DFT results

Formula & System & Theory & Remark & Result \\
\hline
free-standing Hf0.5Zr0.5O2 slab (parent phase: monoclinic P21/c, orientation: (001), cation layers: 6) & Hf and Zr alternating by plane, 2×1 in-plane cell, bare surfaces, substitutional La on Hf (2) and O vacancies (1) per 53 Å² cell, dopants in the outermost cation layer at the face with the lower undoped vacuum level & LDA on r2SCAN+rVV10 geometries & not checked against measurements; includes a lasting rearrangement of the host & solution energy (taking up hexagonal La2O3 and giving off monoclinic HfO2) -0.999 eV per La; change on doping in the vacuum-level step (face with the higher vacuum level before doping minus face with the lower vacuum level before doping) 1.59 eV \\
free-standing HfO2 slab (parent phase: monoclinic P21/c, orientation: (-111), cation layers: 6) & with 2 H2O taken up on each face, doped with 1 La for Hf and 1 interstitial H per 44 Å² cell, dopants in the second cation layer & PBEsol on r2SCAN+rVV10 geometries & not checked against measurements & solution energy (taking up hexagonal La2O3 and H2O and giving off monoclinic HfO2) 0.800 eV per La \\